Calculated properties

1. BeO (F-43m), temperature: 300: DFT (r2SCAN) lattice thermal conductivity in its best direction at 300 K by the Boltzmann equation in r2SCAN 459.08 W/(m K), mean lattice thermal conductivity with one isotope of each element at 300 K by the Boltzmann equation in r2SCAN 469.06 W/(m K), share of the heat-carrying phonons' scattering that is by four-phonon collisions at 300 K by the Boltzmann equation in r2SCAN 5.2 %, free path beyond which half of the heat is carried at 300 K by the Boltzmann equation in r2SCAN 114.0 nm, lattice thermal conductivity along a at 300 K by the Boltzmann equation in r2SCAN 459.08 W/(m K), lattice thermal conductivity along b at 300 K by the Boltzmann equation in r2SCAN 459.08 W/(m K); vs expt.: BeO (bromellite, P63mc): thermal conductivity = 370 W/(m K) (in the basal plane)
2. Mo2Tc (P-3m1), (02-21)-oriented surface: r²SCAN+rVV10 surface energy 3.46 J/m2
3. Mg2SnGeSb4 (I-4): hybrid DFT (HSE06) net moment 0.00 μB/atom
4. K3AgAl4O8 (P21/c): r²SCAN+rVV10 density 3.52 g/cm³, energy above competing phases 29 meV/atom, cohesive energy 5.40 eV/atom
5. Ca3MgZn6N6F2 (R3m): DFT (r2SCAN) volume 12.1 Å³/atom
6. Cu2MgSnS4 (I-42m): DFT (r2SCAN) calculated band gap 0.62 eV; vs expt.: band gap = 1.6 eV
7. BaAg8 (Imm2), (010)-oriented surface: DFT (r2SCAN) surface energy 0.70 J/m2
8. SnSiO4 (P21/c): DFT (r2SCAN) net moment 0.00 μB/atom
9. MgNiMnF6 (P21/c): r²SCAN+U largest atomic moment 4.25 μB, magnetisation 0.00 T, lead of parallel spins over the best other order -14 meV per magnetic atom
10. Zn2SnGeN4 (I-42m): r²SCAN+rVV10 density 6.40 g/cm³, energy above competing phases 24 meV/atom, cohesive energy 3.99 eV/atom
11. TiNb6V4O14 (C2/c): r²SCAN+U net moment 0.00 μB/atom
12. Ta2WTc (Fm-3m): DFT (r2SCAN) root-mean-square Fermi velocity 7.55 10⁵ m/s
13. Zr6AuIn (F4132): DFT (r2SCAN) shear modulus 62 GPa, Young's modulus 158 GPa
14. K5CuO2(O2) (P212121), (110)-oriented surface: r²SCAN+U (remark: may be polar) surface energy 0.30 J/m2
15. Cu4TiTeSe3 (R3m), temperature: 300, bands: hse06, carriers: electrons, doping: 19: perturbation theory (r²SCAN) electronic permittivity, as AMSET was given it 10.1
16. Se2S (P21/c), temperature: 900, bands: hse06, carriers: electrons, doping: 19: perturbation theory (r²SCAN) electronic permittivity, as AMSET was given it 5.8